Computed values

r2SCAN+rVV10 gives Cd<sub>3</sub>SbBr<sub>2</sub>Cl (Pm, monoclinic) a formation enthalpy of -0.70 eV atom⁻¹.

r2SCAN+U gives CaZnFe2Ti4O12 (Immm) a formation enthalpy of -2.79 eV atom⁻¹.

r2SCAN+U predicts that Li5MnF8 (Cmmm) has a formation enthalpy of -3.03 eV atom⁻¹.

rev-vdW-DF2 predicts that Bi<sub>2</sub>Sn<sub>2</sub>S<sub>5</sub> (P-3m1, trigonal) has a formation enthalpy of -0.45 eV atom⁻¹.

r²SCAN predicts that Er2O2Te (C2/c) has a formation enthalpy of -3.31 eV atom⁻¹.

r²SCAN predicts that Hg2SnSiP4 (I-4) has a formation enthalpy of -0.06 eV atom⁻¹.

r2SCAN+rVV10 predicts that Mg<sub>2</sub>CdS<sub>3</sub> (Cmc2<sub>1</sub>, orthorhombic) has a formation enthalpy of -1.36 eV atom⁻¹.

r²SCAN gives Y3Si5 (P-62c) a formation enthalpy of -0.72 eV atom⁻¹.

r2SCAN+U predicts that tondiite (Cu<sub>3</sub>Mg(OH)<sub>6</sub>Cl<sub>2</sub>) has a formation enthalpy of -1.25 eV atom⁻¹.

HSEsol predicts that CuAu-I ordered InGaAs2 (P-4m2) has a formation enthalpy of -0.37 eV atom⁻¹.

r2SCAN+rVV10 gives Sn<sub>2</sub>Sb<sub>2</sub>Te<sub>5</sub> (P-3m1, trigonal) a formation enthalpy of -0.20 eV atom⁻¹.

r²SCAN gives Ba<sub>3</sub>Ir<sub>2</sub>O<sub>9</sub> (R-3c, rhombohedral) a formation enthalpy of -1.92 eV atom⁻¹.